Simulation summary

Compound, Space group, System, Theory, Remark, Relaxation volume (charge 0) [Å³], Slope of the formation energy with tensile biaxial strain in the (001) plane (charge 0) [meV/%], "Slope of the formation energy with tensile strain under uniaxial stress along [100] (charge 0, minimum over orientations) [meV/%]", "Slope of the formation energy with tensile strain under uniaxial stress along [100] (charge 0, maximum over orientations) [meV/%]"
4H-SiC, P6_3mc, "N_C–F_i complex, most stable geometry for each charge state", r²SCAN, not checked against measurements, 6.1, -163, -70, -63